compound & space group & functional & energy separation between the two highest valence bands [eV] \\
\hline
RbZn$_2$SbH$_2$ & Cmcm, No. 63 & r2SCAN & 0.11 \\
RbAg$_2$Zn$_2$Br$_7$ & R32, No. 155 & r2SCAN+rVV10 & 0.00 \\
C$_{14}$H$_{17}$ClN$_2$OS$_2$ & P$\bar{1}$, No. 2 & r2SCAN+rVV10 & 0.19 \\
La$_4$O$_4$Se$_3$ & Amm2, No. 38 & r2SCAN & 0.00 \\
Ag$_9$Ge$_2$O$_8$(NO$_3$) & P1, No. 1 & r2SCAN & 0.06 \\
BiTiBO5 & C2/c & r2SCAN & 0.82 \\
BaLaON & Pca2$_1$, No. 29 & r2SCAN & 0.12 \\
BaGeSi & P2$_1$3, No. 198 & r2SCAN & 0.43 \\
C8H21NO4S & P-1 & r2SCAN+rVV10 & 0.05 \\
Li$_2$DyTmSe$_4$ & P2/m, No. 10 & r2SCAN & 0.01 \\
Ca4Zn3F14 & P-62m & r2SCAN & 0.00 \\
LiMgPaS$_4$ & Imma, No. 74 & r2SCAN & 0.07 \\
CaAu2S2 & I41/amd & r2SCAN & 0.00 \\
Cs$_5$OCl$_2$F & Cmc2$_1$, No. 36 & r2SCAN+rVV10 & 0.00 \\
Cs2Mo4O13 & P-1 & r2SCAN & 0.00 \\
Sr6TeSe3S2 & C2/m & r2SCAN+rVV10 & 0.09 \\
XeF$_3$ & P2$_1$/c, No. 14 & r2SCAN+rVV10 & 0.00 \\
MgSe & P63/m & r2SCAN+rVV10 & 0.00 \\
K$_2$V$_8$O$_{21}$ & C2/m, No. 12 & r2SCAN & 0.03 \\
Rb$_2$InHCl$_6$ & Cm, No. 8 & r2SCAN+rVV10 & 0.00 \\
Sr$_2$HfSe$_4$ & Pbam, No. 55 & r2SCAN+rVV10 & 0.31 \\
BaCu2GeS4 & I222 & r2SCAN & 1.23 \\
Rb$_3$Dy$_2$TmTe$_6$ & C2/m, No. 12 & r2SCAN+rVV10 & 0.00 \\
K$_3$PrTm$_2$Se$_6$ & C2/m, No. 12 & r2SCAN+rVV10 & 0.00 \\
La$_{12}$Sn$_5$S$_{28}$ & P1, No. 1 & r2SCAN+rVV10 & 0.00 \\
KHgScF$_6$ & P$\bar{3}$1c, No. 163 & r2SCAN & 0.00 \\
AlV$_3$O$_9$ & C2/c, No. 15 & r2SCAN & 0.04 \\
C6H2O2N2Cl2 & P-1 & r2SCAN+rVV10 & 0.02 \\
AgCuP$_2$S$_6$ & C2/c, No. 15 & r2SCAN & 0.00 \\
C$_{18}$H$_{18}$N$_2$S$_2$ & Cc, No. 9 & r2SCAN+rVV10 & 0.00 \\
KNa$_2$PO$_2$S$_2$ & C2, No. 5 & r2SCAN & 0.29 \\
CoGa$_2$IO$_8$ & Cmmm, No. 65 & r2SCAN & 0.43 \\